First-principles data

compound & functional & result \\
\hline
substitutional S on Ge site 7 (4 Ti and 1 Ge neighbors) in the film of the amorphous Ti$_{0.50}$Ge$_{0.50}$/Ge contact (sample 2) & r²SCAN & volume added by the dopant -1.46 Å³; energy left once the dopant is taken out 0.00031 eV; volume change left once the dopant is taken out, in size 0.037 Å³ \\
Li diffusion (q = +1) via the O–Si⁴⁺–O path around site 21 (∠Si–O–Si = 150° and 141°) in Si(001)/SiO$_{2}$ interface model B at a strain of -1.5% & HSE06 (VASP, on relaxed structures, arrangements: 3) & energy change in the hop -0.550 eV \\
As hopping along Si⁴⁺-O-Si⁴⁺ in amorphous SiO2, model B (across 1: Si-O-Si 114°) & HSE & formation energy relative to the atom in crystalline Si 2.32 eV \\
F hopping along Si³⁺-O-Si³⁺ at a Si(111)/SiO2 interface, model C (across 22: Si-O-Si 136°) at -2.4% strain with charge -1 & HSE06 (CP2K, on relaxed structures) & formation energy relative to the atom in crystalline Si and a host with the same charge -2.98 eV \\
Σ9(221) grain boundary in Cu with substitutional S at the tight site & LDA (VASP, on a learned potential's structure, mesh ang: 32) & segregation energy per defect -0.56 eV \\
Ru (10-14) grain boundary (structure 2) & r2SCAN (CP2K, on a learned potential's structure, mesh ang: 40, transmission mesh ang: 260) & specific resistance 0.512 fΩ m² \\
Si/amorphous Ti$_{0.50}$Si$_{0.50}$ interface (sample 11) with Ga in place of Si at site 1 of layer 1 (neighboring atoms: 3 Ti and 3 Si) & r2SCAN (VASP, unrelaxed) & segregation energy from the bulk -0.9 eV; shift of the electron barrier 0.028 eV \\
Se in a void of the film (site 2, with 2 Ti and 6 Si as neighbours) at a contact of amorphous Ti0.50Si0.50 on Si, sample 1 & HSE06 + SOC & segregation energy from the bulk -2.13 eV; shift of the electron barrier 0.05 eV \\
formation of H$_{3}$Si–AlBr–OH from AlBr and H$_{3}$Si–OH by insertion & CCSD(T) at the basis limit & insertion barrier 41.28 kJ/mol; reaction energy -122.91 kJ/mol \\
W Σ3(111) GB with a vacancy at the tight site (2× supercell) & r2SCAN (our DFT code, on a learned potential's structure, mesh ang: 32) & segregation energy per defect -2.48 eV \\
Ru (11-24) GB structure 2 with C_i at site 3 & r²SCAN & segregation energy per defect -1.27 eV; boundary energy 1.45 J/m²; excess volume 0.402 Å; specific resistance 0.738 fΩ m² \\
silicon contacted by amorphous Ti$_{0.50}$Si$_{0.50}$ (sample 26) with As in place of Si at site 4 of plane 3 (4 neighboring Si atoms) & a tunnelling model on HSE06 + SOC & log10 of the contact resistivity in Ω cm² -9.42 \\
oxygen adsorbed on a single atomic layer of platinum on iridium (111) after a dose of 10 langmuir of O$_{2}$ at 450 kelvin & kinetic Monte Carlo on BEEF-vdW (VASP) & oxygen coverage 0.00 ML \\
Si jump Si³⁺ → Ge → Si⁴⁺ with germanium in place of the bridging oxygen in Si(001)/SiO$_{2}$ interface model A (across no. 1, Si-O-Si bond angle of 118°) & HSE & formation energy relative to the atom in crystalline Si 2.65 eV; energy change in the hop -0.540 eV; migration barrier 0.26 eV \\
P jump along Ge–O–Si³⁺ in Si(111)/SiO$_{2}$ interface model A (Ge replacing Si³⁺, across 36, Si–O–Si bond angle of 152°) & HSE & formation energy relative to the atom in crystalline Si 2.31 eV; energy change in the hop 0.840 eV; migration barrier 1.31 eV \\
B-for-Si substitution on the amorphous side of the Ti$_{0.50}$(Si,Ge)0.50/Si$_{0.5}$Ge$_{0.5}$ junction (sample 1, site 2, local environment: 2 Ti, 3 Ge, 2 Si) & r²SCAN & volume added by the dopant -7.37 Å³; energy left once the dopant is taken out 0.00080 eV; volume change left once the dopant is taken out, in size 0.31 Å³ \\
a Σ19(116) grain boundary in Mo with S in hole 1 & r2SCAN (CP2K, on a learned potential's structure, mesh ang: 28, transmission mesh ang: 130) & specific resistance 1.109 fΩ m² \\
+3%-strained chromium (110) surface with adsorbed O atoms & r2SCAN (our DFT code, four layers) & O adsorption energy from 1/2 to 1 ML -3.29 eV \\
oxygen on a monolayer of Pt on Ru(0001), after 1 L of O2 at 450 K & r2SCAN (VASP) & adsorption energy of the last O atoms -0.43 eV; mean O adsorption energy -0.37 eV \\
chemisorbed O on 1 ML of Pt on Ag-covered Pd(111) & BEEF-vdW (VASP, cutoff ev: 600, free layers: 3, k points: 12, layers: 6, spin orbit: False) & O adsorption energy at 1/4 ML -0.94 eV; upright O vibration at 1/4 ML 443 cm⁻¹ \\
silicon contacted by amorphous Ti$_{0.50}$Si$_{0.50}$ (sample 14) with S in place of Si at site 1 of plane 2 (4 neighboring Si atoms) & r2SCAN (VASP, relaxed, k points: 4) & segregation energy from the bulk -2.08 eV; shift of the electron barrier -0.09 eV; volume added by the dopant -7.38 Å³ \\
oxygen on Fe(110) at +8% strain & BEEF-vdW (Quantum ESPRESSO, free layers: 2, k points: 12, layers: 4) & O adsorption energy at 1/4 ML -3.38 eV \\
second structural variant of the Σ5(310) copper grain boundary with oxygen occupying interstice 2 & r²SCAN & segregation energy per defect -0.46 eV; excess volume 0.837 Å \\
Ga hopping along Si⁰-Si²⁺-O at a Si(001)/SiO2 interface, model A (entry 47: Si-Si 2.36 Å, Si-O-Si 147°) & HSE & energy change in the hop 1.42 eV \\